Computed values

AlAs4B3 [P-43m] was studied in MACE-MPA-0 (machine-learned potential), where its excess enthalpy over a mechanical mixture of F-43m BAs and F-43m AlAs equals 217.8 meV per atom.